Computed values

HSE06 predicts that a vacancy on the Ga site near the interface of SiO2 on both polar surfaces of Al0.25Ga0.75N (3.9 Å into the Al0.25Ga0.75N from interface 2, the N face, (000-1), of Al0.25Ga0.75N against SiO2, at a site bonded to 4 N) (remark: one site in one model; not converged with the cell's size; an unsure charge correction; this method missed its lab check; includes rebonding) has a vertical level above valence band of Al0.25Ga0.75N (charge -2 to -3) of 3.07 eV, a relaxation energy after the vertical transition (charge -2 to -3) of 0.86 eV and a mass-weighted displacement ΔQ between the charge states (-2/-3) of 8.4 amu^½ Å.